DFT results

* aqueous conversion of [In(C2HO4)(H2O)6]²⁺ (pentagonal bipyramidal, singlet, ligand bound by 1 carboxyl O, protonated at carboxyl O) to [In(C2HO4)(H2O)4]²⁺ (octahedral, singlet, ligand bound by 2 carboxyl O, protonated at carboxyl O), balanced by liquid water; ligand, in any protonation state: oxalate: ωB97M-V/SMD//B3LYP-D4 with no outer waters (remark: not checked against measurements) standard Gibbs free energy change at 25 °C -18.1 kJ/mol
* atomic Si adsorbate/Rh(111) system: rev-vdW-DF2 q_ads (Bader) 0.81 e, work function change upon adsorption at one adsorbate per 1.01 nm² -0.13 eV, highest adsorbate normal-mode frequency (harmonic approximation) 332 cm⁻¹
* the asymmetric 103° grain boundary (2 -1 2)/(1 3 -4) in MnP-type RhSi: r2SCAN meta-GGA areal excess volume 0.11 Å, minimum Si-Si distance 2.42 Å, nearest-neighbour Si–Rh spacing (minimum) 2.30 Å, minimum Rh-Rh distance 2.73 Å
* gaseous Zn2(C7H16NO)2(Et)2 in the saturated vapor over solid Zn2(C7H16NO)2(Et)2 (C7H16NO has SMILES CN(C)CCC(C)(C)[O-]), 2 formula units per primitive cell of the P21/c molecular crystal: r2SCAN+rVV10//rev-vdW-DF2 (remark: the same calculation in rev-vdW-DF2 missed its lab check on differences between like compounds; melting and decomposition are ignored) amount fraction at the temperature at which the equilibrium vapour pressure is 1 Torr 1
* uncovered (111) face of copper, O atom (in O3Ru; bonded to Ru, and to 3 Cu of the surface; one of 2 alike) of the adsorbed product of the step RuO4 → RuO3* + O*, 1.14 nm⁻² coverage: r2SCAN+rVV10 (remark: the product may have lower forms) r(O-Ru) 1.91 Å, closest O–Cu contact distance to the surface 1.98 Å, O-Cu bond length to surface (max) 2.14 Å, perpendicular height above the outermost heavy atom of the adsorbate-free substrate 1.4 Å
* Al(100) slab, initially bare, with H surface coverage of 12.6 atoms per square nanometre, removal of one surface atom as AlH3(g), lateral cell area of 1.27 nm²: RPBE//r2SCAN+rVV10 (remark: not checked against measurements; an upper bound) energy cost of removal at the easiest site found, with any ligands abstracted from the surface 1.08 eV
* Si dangling bond back-bonded to three C atoms near the interface of SiO₂ on the polar (0001) and (000-1) faces of 4H-SiC, 0.8 Å into the 4H-SiC from interface 1, the Si face, (0001), of 4H-SiC against SiO2, total charge -1, reaction: Si-H + H in a bond of the channel → bare Si + H2: r2SCAN meta-GGA (remark: one path at one site in one model; the bonds that change differ from those named; an end point may not be fully relaxed; more than one step, with one saddle converged; the reactants have a lower arrangement; the same calculation in HSE06 missed its lab check) energy barrier from the initial state to the transition state 0.23 eV
* amorphous InGaZnO4, O atom (bonded to 2 In, 1 Ga and 1 Zn; 3.80 Å from the defect) at an O vacancy holding two H (charge 0; as two H on metals; the missing O was bonded to 1 In, 1 Ga and 1 Zn; nearest metals Ga at 1.8 Å, Zn at 2.2 Å, In at 2.3 Å, Zn at 2.8 Å and Ga at 3.6 Å): LAK on r2SCAN geometries (remark: such values missed their lab check; a learned potential made the glass; includes a lasting rearrangement of the glass) C_Q(¹⁷O) -3.09 MHz
* breakup of the free YH₂(OH)⁻ ion into separated YH₂ and OH⁻ fragments: ωB97M-V//ωB97X-D3(BJ) (remark: not checked against measurements) dissociation energy at 0 K 4.49 eV
* wurtzite AlN with C and O substituting for 2.08% and 2.08% of the anions, respectively, fully relaxed Al₄₈CN₄₆O supercell: HSE06 hybrid DFT (remark: not checked against measurements) lattice parameter a 3.110 Å, c lattice parameter 4.972 Å
* Si₂H₆* → SiH₃SiH₂* + H* on Mo(110) precovered with 8.0 O/nm², simulation cell of 1.12 nm² in the surface plane: r2SCAN+rVV10//rev-vdW-DF2 (remark: not checked against measurements; the layer rearranges into a higher form than its reference, and a lower one may exist; an adsorbate has partly split; an adsorbed state may be short-lived; it may split as it lands) ΔE_rxn (species adsorbed separately) -0.33 eV
* isolated Na atom on a suspended pristine 1T-ZrS₂ monolayer: r2SCAN+rVV10 (remark: this method missed its lab check; may not be converged) relative energy of the permeation transition state (reference: isolated atom) 2.18 eV, ΔETS for passing through the sheet (ref. bulk Na) 3.31 eV